DFT results

Compound & Symmetry & Method & Remark & Result \\
\hline
RbCaCO3F & P-6m2 & LDA & doubtful & hole mass (harmonic mean over directions) 1.395 m_e \\
HgMg₃S₂Te₂ & R3m & r2SCAN & - & hole mass (harmonic mean over directions) 0.272 m_e \\
In₃Ga₃S₃TeSe₂ & P31m & LDA & doubtful: the gap is so narrow that the bands may be inverted & hole mass (harmonic mean over directions) 0.239 m_e \\
Cs2Rb2CdP2 & R-3m & r2SCAN & - & hole mass (harmonic mean over directions) 1.408 m_e \\
MgCdO2 & I-42d & PBEsol & - & hole mass (harmonic mean over directions) 0.820 m_e; shear modulus (Hill average) 30.34 GPa; Young's modulus (Hill average) 83.56 GPa; elastic constant C11 135.3 GPa; elastic constant C12 105.1 GPa \\
Zn3Se2Te & Imm2 & MS2 & - & hole mass (harmonic mean over directions) 0.250 m_e \\
SrPbTeO₆ & P312 & rev-vdW-DF2 & - & hole mass (harmonic mean over directions) 4.363 m_e \\
RbBrF₂ & R3̄m & vdW-DF3-opt1 & - & hole mass (harmonic mean over directions) 2.485 m_e; elastic constant C11 23.91 GPa; elastic constant C12 15.62 GPa; elastic constant C13 16.65 GPa; elastic constant C33 23.49 GPa \\
Cs3RbAg2P2 & Pm & PBEsol+D3(BJ) & - & hole mass (harmonic mean over directions) 1.085 m_e \\
KNa₂AuSe₂ & Pnnm & HSE06 & doubtful & hole mass (harmonic mean over directions) 1.283 m_e \\
BaCaF4 & I41/amd & LDA & doubtful & hole mass (harmonic mean over directions) 2.815 m_e \\
Zn₂Hg₄Se₃S₃ & P1 & r2SCAN & - & hole mass (harmonic mean over directions) 0.113 m_e \\
Rb₃ScBr₆ & R3̄ & r2SCAN & doubtful & hole mass (harmonic mean over directions) 4.589 m_e \\
SiTiN₂O & I4mm & AM05 & - & hole mass (harmonic mean over directions) 0.717 m_e \\
KBO2 & I-42d & r2SCAN & - & hole mass (harmonic mean over directions) 1.491 m_e \\
MgZn₃Se₂STe & Cm & mTASK & - & hole mass (harmonic mean over directions) 0.448 m_e \\
HgGaAlTe₂Se₂ & C2 & PBEsol & - & hole mass (harmonic mean over directions) 0.219 m_e; shear modulus (Hill average) 18.52 GPa; Young's modulus (Hill average) 46.94 GPa; highest zone-centre vibration of the computed cell 341.5 cm⁻¹; energy of mixing from HgGaAlTe4 and HgGaAlSe4 in the I-4 structure 7.953 meV/atom; Poisson's ratio (Hill average) 0.267 \\
Cd₂Al₃InO₈ & R3̄m & PBEsol & - & hole mass (harmonic mean over directions) 1.753 m_e; shear modulus (Hill average) 66.34 GPa; Young's modulus (Hill average) 175.8 GPa; highest zone-centre vibration of the computed cell 696.7 cm⁻¹; energy of mixing from CdAl2O4 and CdIn2O4 in the Fd-3m structure 18.11 meV/atom; Poisson's ratio (Hill average) 0.325 \\
K₂NaTa₃O₉ & P3̄m1 & r2SCAN-L & doubtful & hole mass (harmonic mean over directions) 1.600 m_e \\
K₂LaTlI₆ & R3 & r2SCAN+D3(BJ)-ATM & - & hole mass (harmonic mean over directions) 1.799 m_e \\
NaCuS & P6₃/mmc & r2SCAN & - & hole mass (harmonic mean over directions) 0.293 m_e \\
MgPbC₄N₄S₄ & I4̄ & LDA & doubtful: it relaxed to a cell whose proportions differ from the given one's by over 8% & hole mass (harmonic mean over directions) 1.188 m_e \\
AgLiCdO2 & C2/m & r2SCAN & - & hole mass (harmonic mean over directions) 0.281 m_e \\
Mg₂BeZnSe₄ & I4̄2m & GLLB-SC & - & hole mass (harmonic mean over directions) 0.499 m_e \\
BeZnS₂ & I4̄2d & mBJ & - & hole mass (harmonic mean over directions) 0.583 m_e \\
Sr₆As₃I₂Cl & C2/m & PBEsol & - & hole mass (harmonic mean over directions) 0.575 m_e; shear modulus (Hill average) 17.70 GPa; Young's modulus (Hill average) 44.26 GPa; highest zone-centre vibration of the computed cell 169.9 cm⁻¹; energy of mixing from Sr2AsCl and Sr2AsI in the R-3m structure 13.60 meV/atom; Poisson's ratio (Hill average) 0.250 \\
Cu2InAlS4 & I-42m & PBEsol & - & hole mass (harmonic mean over directions) 0.355 m_e; shear modulus (Hill average) 30.69 GPa; Young's modulus (Hill average) 82.08 GPa; elastic constant C11 109.5 GPa; elastic constant C12 74.93 GPa \\
Al2TaNbO8 & Imm2 & r2SCAN & - & hole mass (harmonic mean over directions) 1.771 m_e; highest zone-centre vibration of the computed cell 878.9 cm⁻¹; energy of mixing from AlNbO4 and AlTaO4 in the I41md structure 0.129 meV/atom \\
NbV₃O₁₀ & Pm & OFR2 & - & hole mass (harmonic mean over directions) 2.185 m_e \\
Rb₄AuCl₃ & Cmmm & PBEsol & doubtful & hole mass (harmonic mean over directions) 2.129 m_e \\
LaFBrI & R3m & rVV10 & - & hole mass (harmonic mean over directions) 0.835 m_e; shear modulus (Hill average) 14.38 GPa; Young's modulus (Hill average) 37.21 GPa; elastic constant C11 82.73 GPa; elastic constant C12 36.75 GPa \\
Ba₃STe₂ & P3̄m1 & mTASK & - & hole mass (harmonic mean over directions) 0.628 m_e \\